Calculated properties

We ran r²SCAN+rVV10 on Ca adatom on free-standing 1L 1H-MoS2 with one top-face S atom exchanged for O (as adsorbed, bottom-side approach) (remark: the spin state depends on the k-mesh) and found that its local magnetic moment on the Ca atom from Hirshfeld partitioning is 0.05 Bohr magnetons and its net magnetic moment (spin) is 2 Bohr magnetons.